At the HSE06 on r2SCAN+rVV10 geometries level, Na/Nb co-doped CaTiO3 perovskite (2 Na replacing Ca and 2 Nb replacing Ti per 8 f.u.) (single SQS, zero stress, space group P1) (remark: not checked against measurements) shows a calculated band gap of 3.9 eV.
At the r2SCAN+rVV10 level, a freestanding (112)-oriented tetragonal Hf0.5Zr0.5O2 (P42/nmc) thin film with a thickness of 8 cation layers (orientation given in the axes of a 3.6 × 3.6 × 5.2 Å cell, Hf planes alternating with Zr planes, 1 HCl per surface, in-plane cell area 37 Å²) (remark: not checked against measurements; it may have no barrier to the lower form; sensitive to the arrangement of H; only metastable; the k-mesh can miss a band edge) shows an electron affinity E_ea of the termination with the higher vacuum energy, using the bulk conduction band edge of 4.14 eV and an electron affinity (EA) based on the bulk conduction band edge, on the side where the vacuum level is lower of 4.00 eV.